SrMnO₂ [Pna2₁], (010) surface by r²SCAN (remark: perhaps lowered by a distortion) => surface formation energy 0.8 J/m^2
LiNbRu₂ [Fm-3m], (221) surface by r²SCAN => surface formation energy 2.3 J/m^2
Ta₂V₄InSn [P4/mmm], (103) surface by r²SCAN => surface formation energy 2.1 J/m^2
BiTaO₅ [Cc], (001) surface by r²SCAN (remark: may be polar) => surface formation energy 0.8 J/m^2
BaCoO2 [C2], (10-2) surface by r²SCAN => surface formation energy 0.7 J/m^2
BaCuTeF [P4/nmm], (114) surface by r²SCAN => surface formation energy 0.5 J/m^2
PdIn [P2₁3], (201) surface by GGA-PBEsol => surface formation energy 1.1 J/m^2
CaZn3Fe8O16 [C2], (100) surface by r2SCAN+U (remark: may be polar) => surface formation energy 1.2 J/m^2
Nb3Ni [Pm-3n], (111) surface, no spin by r²SCAN => surface formation energy 2.4 J/m^2
Zn2BeIn4Te9 [C2], (10-3) surface by r2SCAN+rVV10 => surface formation energy 0.5 J/m^2
TaMn₂Fe₆ [I4₁/amd], (116) surface by r²SCAN => surface formation energy 2.4 J/m^2
Mn₂BeAs₂ [P4₂/nmc], (102) surface by r²SCAN => surface formation energy 0.6 J/m^2